Q: What does PBEsol on HSE06 geometries give for an aluminum–iron defect pair (Al_Ga–Fe_Ga) in GaN (charge 0, spin 5/2, about C1 symmetry, nucleus: Ga with 4 N at 1.94 to 1.95 Å, 3.2 Å from the atom with the most spin, mean of 2 alike) (remark: the sign means little, as η is near 1)?
A: The quadrupole coupling eQVzz/h of ⁶⁹Ga is 1.52 MHz.